First-principles data

compound; space group; functional; E_mix (ref. Sr2NiPt3Si4 and Sr2NiPt3Ge4, both P-4m2) [meV atom⁻¹]
ordered Sr2NiPt3Si1.5Ge2.5; Fmm2, No. 42; hybrid DFT (HSE06); 1.543